DFT results

At the transition-state theory on rev-vdW-DF2//r²SCAN+rVV10 level, the reaction O-H* + HfCp(NMe2)3 → O-Hf(C5H5)(NMe2)2* + HNMe2 (HfCp(NMe2)3 = (cyclopentadienyl)tris(dimethylamido)hafnium) at a full inhibitor layer of 1,2,4-triazole (bound by triazole + OH* → C2H2N3* + H2O; 3.4 per nm²) on a-SiO₂ with an OH site density of 4.1 sites/nm² (1.45 nm² periodic slab, gas held at 10 Pa) (remark: not checked against measurements; from a constrained structure, not a true saddle; one patch of a glass that a learned potential made; the slab has a lower form; with estimated vibrations) shows a log10 of the rate constant of the reaction from the adsorbed state in s⁻¹ (250 °C) of -6.8. At the transition-state theory on rev-vdW-DF2//r²SCAN+rVV10 level, the reaction HfCl4 → HfCl3* + Cl* at a full inhibitor layer of ethanol (bound by EtOH + OH* → C2H5O* + H2O; 5.9 per nm²), less one molecule per cell, on a-HfO₂ with an OH site density of 6.7 sites/nm² (1.19 nm² periodic slab, gas held at 10 Pa) (remark: not checked against measurements; one patch of a glass that a learned potential made; the top may be a constrained point on the way into the layer; with estimated vibrations) shows a log10 of the rate constant of the reaction from the adsorbed state in s⁻¹ (250 °C) of 10.2. According to transition-state theory on rev-vdW-DF2//r²SCAN+rVV10, the reaction HfCp(NMe2)3 → Hf(C5H5)(NMe2)2* + NMe2* (opening one of the surface's Si-N bonds; HfCp(NMe2)3 = (cyclopentadienyl)tris(dimethylamido)hafnium) on F/NH-terminated amorphous Si₃N₄ (4.3 F nm⁻², 4.3 NH nm⁻²) (1.16 nm² periodic slab, gas held at 10 Pa) (remark: this method missed its lab check on sticking probabilities; a higher saddle may lie on the way; crowded by its periodic images; its edge-sharing tetrahedra may be unusually reactive; one patch of a glass that a learned potential made; the adsorbed molecule has a nearly broken bond; the saddle covers only part of the step; the slab has a lower form; with estimated vibrations) has a log10 of the rate constant of the reaction from the adsorbed state in s⁻¹ (250 °C) of 10.1. According to transition-state theory on rev-vdW-DF2//r²SCAN+rVV10, the reaction TiCl4 → TiCl3* + Cl* at a full inhibitor layer of acetylacetone (enol) (bound by Hacac → C5H7O2* + ½ H2; 2.5 per nm²) on clean ruthenium (0001) surface (1.57 nm² periodic slab, gas held at 10 Pa) (remark: not checked against measurements; from a constrained structure, not a true saddle; other bonds change too; the inhibitors move aside, over an unknown barrier; the top may be a constrained point on the way into the layer; with estimated vibrations) has a log10 of the rate constant of the reaction from the adsorbed state in s⁻¹ (250 °C) of 8.8. According to transition-state theory on rev-vdW-DF2//r²SCAN+rVV10, the reaction Mo(CO)6 → Mo(CO)5* + CO at a full inhibitor layer of hexanethiol (bound by HexSH + OH* → C6H13S* + H2O; 4.5 per nm²), less one molecule per cell, on amorphous Al2O3 with 7.2 OH per nm² (1.11 nm² cell, gas at 10 Pa) (remark: not checked against measurements; from a constrained structure, not a true saddle; one patch of a glass that a learned potential made; the slab has a lower form; with estimated vibrations) has a log10 of the rate constant of the reaction from the adsorbed state in s⁻¹ (250 °C) of -15.0. According to transition-state theory on rev-vdW-DF2//r²SCAN+rVV10, the reaction Si2Cl6 → Si2Cl5* + Cl* at a full inhibitor layer of butanethiol (bound by BuSH → C4H9S* + ½ H2; 6.1 per nm²) on clean copper (111) surface (1.48 nm² periodic slab, gas held at 10 Pa) (remark: not checked against measurements; a surface atom is drawn up, over an unknown barrier; from a constrained structure, not a true saddle; its electronic state is in doubt; with estimated vibrations) has a log10 of the rate constant of the reaction from the adsorbed state in s⁻¹ (400 °C) of -25.1. At the transition-state theory on optB88-vdW//r²SCAN+rVV10 level, the reaction [CH3S]* + Hf(NMe2)4 → NMe2* + [CH3S]Hf(NMe2)3 (Hf(NMe2)4 = tetrakis(dimethylamido)hafnium) at a full inhibitor layer of methanethiol (bound by MeSH → CH3S* + ½ H2; 8.1 per nm²), less one molecule per cell, on clean tungsten (110) surface (1.48 nm² periodic slab, gas held at 10 Pa) (remark: not checked against measurements; an inhibitor lifts off the surface, over an unknown barrier; from a constrained structure, not a true saddle; the reference layer relaxed to a lower form; with estimated vibrations) shows a log10 of the rate constant of the reaction from the adsorbed state in s⁻¹ (250 °C) of -23.2.